| Crystal | Symmetry | Functional | Result |
|---|---|---|---|
| Ag2CuSr6 | #12 | r2SCAN meta-GGA | interband ε2 (0.5 eV) 62; interband ε2 (0.75 eV) 46; interband ε2 (1 eV) 33; interband ε2 (1.25 eV) 20; interband ε2 (1.5 eV) 14; interband ε2 (2 eV) 5.4 |
| Rh2V3 | #139 | r2SCAN meta-GGA | interband ε2 (0.5 eV) 141; interband ε2 (0.75 eV) 76; interband ε2 (1 eV) 50; interband ε2 (1.25 eV) 33; interband ε2 (1.5 eV) 34; interband ε2 (2 eV) 36 |
| ordered IrGa0.5Al0.5 | #225 | r2SCAN meta-GGA | interband ε2 (0.5 eV) 14; interband ε2 (0.75 eV) 27; interband ε2 (1 eV) 27; interband ε2 (1.25 eV) 22; interband ε2 (1.5 eV) 20; interband ε2 (2 eV) 15 |
| Sn2InSc | #123 | r2SCAN meta-GGA | interband ε2 (3 eV) 16; interband ε2 (5 eV) 7.2 |
| In5S7 | C2/m | r2SCAN meta-GGA | interband ε2 (3 eV) 3.7; interband ε2 (5 eV) 9.5 |
| Cu4Ca2GeSb3 | #115 | r2SCAN meta-GGA | interband ε2 (3 eV) 17; interband ε2 (5 eV) 6.6 |
| In5Rh2Sc4 | #10 | r2SCAN meta-GGA | interband ε2 (0.5 eV) 124; interband ε2 (0.75 eV) 52; interband ε2 (1 eV) 31; interband ε2 (1.25 eV) 24; interband ε2 (1.5 eV) 23; interband ε2 (2 eV) 15 |
| Zn11PtY | #12 | r2SCAN meta-GGA | interband ε2 (0.5 eV) 118; interband ε2 (0.75 eV) 65; interband ε2 (1 eV) 41; interband ε2 (1.25 eV) 31; interband ε2 (1.5 eV) 25; interband ε2 (2 eV) 17 |